Computed values

formula; system; method; remark; result
diamond(111), with one H on each top C atom, after adsorbing 18.3 O per nm²; reaction O(g) → O(surface), 0.88 nm² cell; r2SCAN+rVV10; this method missed its lab check on metals; cumulative average reaction energy up to this coverage, starting from zero -4.34 eV
4H-SiC(11-20) + 11.2 HCl/nm² (adsorbed on the bare surface); reaction HCl(g) → HCl(surface, split or whole), 1.07 nm² cell; rev-vdW-DF2//r2SCAN+rVV10; "r2SCAN+rVV10 missed its lab check on metals; a rebuilt layer, which a real surface needn't reach"; "cumulative average reaction energy up to this coverage, starting from zero -2.33 eV; avg. reaction energy, initial coverage 7.5 nm⁻², final coverage as stated -0.46 eV"
initially bare Au(100), after adsorbing 8.9 Cl per nm²; reaction HCl(g) → Cl(surface) + 1/2 H2(g), 1.34 nm² cell; r2SCAN+rVV10; "this method missed its lab check; a rebuilt layer, which a real surface needn't reach"; cumulative average reaction energy up to this coverage, starting from zero -0.21 eV
rearranged bare-surface C54-TiSi2(001) with 0.6 O atoms per nm² adsorbed; reaction H2O(g) → O(surface) + H2(g), 1.57 nm² cell; RPBE//r2SCAN+rVV10; "not checked against measurements; a rebuilt layer, which a real surface needn't reach"; cumulative average reaction energy up to this coverage, starting from zero -1.45 eV
originally adsorbate-free Si(111) in the (2×2) adatom/rest-atom reconstruction, with 10.4 Cl nm⁻² added by adsorption; reaction HCl(g) → Cl(surface) + 1/2 H2(g), 1.53 nm² cell; RPBE//r2SCAN+rVV10; "r2SCAN+rVV10 missed its lab check on metals; a rebuilt layer, which a real surface needn't reach"; cumulative average reaction energy up to this coverage, starting from zero -1.09 eV
Ge(100)-(2×1):H (one H per dimer atom) with 1.6 O per nm² adsorbed; reaction O(g) → O(surface), 1.28 nm² cell; RPBE//r2SCAN+rVV10; "r2SCAN+rVV10 missed its lab check on metals; a rebuilt layer, which a real surface needn't reach"; cumulative average reaction energy up to this coverage, starting from zero -5.13 eV
initially bare rutile GeO2(110), after replacing 2.8 O per nm² by S; reaction O(surface) + H2S(g) → S(surface) + H2O(g), 1.07 nm² cell; RPBE//r2SCAN+rVV10; "not checked against measurements; sensitive to the slab's thickness"; "cumulative average reaction energy up to this coverage, starting from zero 0.24 eV; avg. reaction energy, initial coverage 1.9 nm⁻², final coverage as stated 0.40 eV"
GaN(10-10) whose top Ga and N atoms carry one NH2 and one H respectively, after Cl has displaced 2.0 NH2 per nm²; reaction NH2(surface) + 1/2 Cl2(g) → Cl(surface) + 1/2 N2(g) + H2(g), 0.99 nm² cell; HSE06//r2SCAN+rVV10; not checked against measurements; cumulative average reaction energy up to this coverage, starting from zero -1.02 eV
rearranged form of fluorinated α-Al2O3(1-102), with terminal F and bridging F, after replacing 0.8 O per nm² by 2 F each; reaction O(surface) + 2 HF(g) → 2 F(surface) + H2O(g), 1.22 nm² cell; rev-vdW-DF2//r2SCAN+rVV10; "not checked against measurements; a rebuilt layer, which a real surface needn't reach"; cumulative average reaction energy up to this coverage, starting from zero -1.57 eV
Br-substituted SrO-terminated tetragonal SrTiO3(001), initially bare, with 2.5 O per nm² each swapped for 2 Br; reaction O(surface) + 2 HBr(g) → 2 Br(surface) + H2O(g), 1.21 nm² cell; HSE06//r2SCAN+rVV10; "not checked against measurements; a rebuilt layer, which a real surface needn't reach"; "cumulative average reaction energy up to this coverage, starting from zero -3.17 eV; avg. reaction energy, initial coverage 0.8 nm⁻², final coverage as stated -2.84 eV"
β-Si3N4(0001) with 6.0 OH and 6.0 NH per nm², after replacing 4.0 OH per nm² by Br; reaction OH(surface) + 1/2 Br2(g) → Br(surface) + 1/2 O2(g) + 1/2 H2(g), 1.50 nm² cell; rev-vdW-DF2//r2SCAN+rVV10; "not checked against measurements; the starting surface has a lower form"; cumulative average reaction energy up to this coverage, starting from zero 2.28 eV
α-quartz SiO2(0001) with 9.7 geminal silanols per nm², after replacing 6.3 OH per nm² by Cl; reaction OH(surface) + HCl(g) → Cl(surface) + H2O(g), 1.44 nm² cell; RPBE//r2SCAN+rVV10; "not checked against measurements; a rebuilt layer, which a real surface needn't reach"; "cumulative average reaction energy up to this coverage, starting from zero 0.37 eV; avg. reaction energy, initial coverage 3.5 nm⁻², final coverage as stated 0.24 eV"
F-bearing fluorinated hexagonal La2O3(0001), restructured, after 6.7 HF/nm² have adsorbed; reaction HF(g) → HF(surface, split or whole), 1.20 nm² cell; rev-vdW-DF2//r2SCAN+rVV10; "not checked against measurements; a rebuilt layer, which a real surface needn't reach"; "cumulative average reaction energy up to this coverage, starting from zero -1.52 eV; avg. reaction energy, initial coverage 5.0 nm⁻², final coverage as stated -1.53 eV"
GaAs(110) slab, initially bare, with Cl surface coverage of 13.3 atoms per square nanometre; reaction Cl(g) → Cl(surface), 1.35 nm² cell; RPBE//r2SCAN+rVV10; "r2SCAN+rVV10 missed its lab check on metals; a rebuilt layer, which a real surface needn't reach"; cumulative average reaction energy up to this coverage, starting from zero -2.55 eV
initially bare Ag(111), after adsorbing 3.5 S per nm²; reaction S(g) → S(surface), 0.86 nm² cell; RPBE//r2SCAN+rVV10; r2SCAN+rVV10 missed its lab check; cumulative average reaction energy up to this coverage, starting from zero -3.06 eV
initially bare InP(110), after adsorbing 4.1 O per nm²; reaction O(g) → O(surface), 1.47 nm² cell; rev-vdW-DF2//r2SCAN+rVV10; "r2SCAN+rVV10 missed its lab check on metals; a rebuilt layer, which a real surface needn't reach"; cumulative average reaction energy up to this coverage, starting from zero -6.05 eV